1. HfAuAl [Pnma, orthorhombic]: a learned potential, quasi-harmonic to first order, on a structure that the potential relaxed and DFT didn't MLIP-predicted c-axis CTE at 300 K 9.5 ×10⁻⁶ K⁻¹
2. MgPd6PbB [F-43m, cubic]: a learned potential, quasi-harmonic to first order, on a structure that the potential relaxed and DFT didn't MLIP-predicted c-axis CTE at 300 K 11.6 ×10⁻⁶ K⁻¹
3. LiFe3PdP12 [R-3]: a learned potential, quasi-harmonic to first order, on a structure that the potential relaxed and DFT didn't MLIP-predicted c-axis CTE at 300 K 6.7 ×10⁻⁶ K⁻¹
4. ScZr3Nb2Sn3 [P63/mcm, hexagonal]: a learned potential, quasi-harmonic to first order, on a structure that the potential relaxed and DFT didn't MLIP-predicted c-axis CTE at 300 K 12.0 ×10⁻⁶ K⁻¹
5. La [Fm-3m]: a learned potential, quasi-harmonic to first order, on a structure that the potential relaxed and DFT didn't MLIP-predicted c-axis CTE at 300 K 4.3 ×10⁻⁶ K⁻¹; vs experiment: La (P63/mmc): linear thermal expansion coefficient 15 10⁻⁶/K (along c, 293 K)
6. CaIr2SiP [I4mm, tetragonal]: a learned potential, quasi-harmonic to first order, on a structure that the potential relaxed and DFT didn't MLIP-predicted c-axis CTE at 300 K 11.8 ×10⁻⁶ K⁻¹
7. LiY2Pd2 [P4/mbm, tetragonal]: a learned potential, quasi-harmonic to first order, on a structure that the potential relaxed and DFT didn't MLIP-predicted c-axis CTE at 300 K 2.2 ×10⁻⁶ K⁻¹
8. MgPd3 [Pm-3m]: a learned potential, quasi-harmonic to first order, on a structure that the potential relaxed and DFT didn't MLIP-predicted c-axis CTE at 300 K 12.3 ×10⁻⁶ K⁻¹
9. BaOs4As12 [Im-3, cubic]: a learned potential, quasi-harmonic to first order, on a structure that the potential relaxed and DFT didn't MLIP-predicted c-axis CTE at 300 K 7.4 ×10⁻⁶ K⁻¹
10. filled skutterudite SrRu4Sb12: a learned potential, quasi-harmonic to first order, on a structure that the potential relaxed and DFT didn't MLIP-predicted c-axis CTE at 300 K 8.7 ×10⁻⁶ K⁻¹
11. Zr3C2 [Fddd]: a learned potential, quasi-harmonic to first order, on a structure that the potential relaxed and DFT didn't MLIP-predicted c-axis CTE at 300 K 5.0 ×10⁻⁶ K⁻¹
12. Ni2Si5P7 [Imm2, orthorhombic]: a learned potential, quasi-harmonic to first order, on a structure that the potential relaxed and DFT didn't MLIP-predicted c-axis CTE at 300 K 5.3 ×10⁻⁶ K⁻¹
13. Ca4Rh6TlP6 [Im-3m]: a learned potential, quasi-harmonic to first order, on a structure that the potential relaxed and DFT didn't MLIP-predicted c-axis CTE at 300 K 12.7 ×10⁻⁶ K⁻¹
14. TaPdAu [Pnma, orthorhombic]: a learned potential, quasi-harmonic to first order, on a structure that the potential relaxed and DFT didn't MLIP-predicted c-axis CTE at 300 K 7.7 ×10⁻⁶ K⁻¹
15. Pr2MgAu5Zn2 [R-3m, rhombohedral]: a learned potential, quasi-harmonic to first order, on a structure that the potential relaxed and DFT didn't MLIP-predicted c-axis CTE at 300 K 15.2 ×10⁻⁶ K⁻¹